Simulation summary

Al2NP (space group R-3m), (11-20) face, 9.4-Å-thick slab
functional: r2SCAN meta-GGA
electron work function: 4.57 eV

MgZn2O3 (space group P2_1), N substituting for O (next to 4 Zn), 1 of 12 replaced
functional: revPBE+D3(BJ)
total spin magnetic moment of the cell: 0.993 Bohr magnetons
largest local magnetic moment (spin contribution): 0.562 Bohr magnetons

BaPtSi (space group P213), (001) surface, 6.6 Å film
functional: GGA-PBEsol
mean nearest-neighbour distance: 2.560 angstrom
slab thickness between the outermost nuclei: 5.133 angstrom
shortest interatomic distance: 2.286 angstrom

ZnCd3S4 (space group P-43m)
functional: MACE-MPA-0 (machine-learned potential)
enthalpy of formation: -0.68 eV/atom

WMo2Si6 (space group C222), (001) face, 13.2-Å-thick slab
functional: MS2
electron work function: 4.20 eV

MnTiSe3 (space group R3m), sheet, 1 layer
functional: rev-vdW-DF2
remark: not the ground state
density of states within about 0.2 eV of the Fermi energy: 0.667 states/eV per atom
electron spin polarization in an energy window around EF: 51.48 %
largest local magnetic moment (spin contribution): 3.892 Bohr magnetons

KCd13 (space group Fm-3c), Mg substituting for Cd (12-fold site), 1 of 26 replaced
functional: GGA-PBEsol
cell parameter a: 13.63 angstrom
avg. dopant–NN distance (12 neighbors): 2.944 angstrom
relative change in mean atomic volume: -0.402 %

SrLa2In (space group Fm-3m)
functional: PET-MAD-S 1.6 (machine-learned potential)
cell volume per atom: 33.3 Å3/atom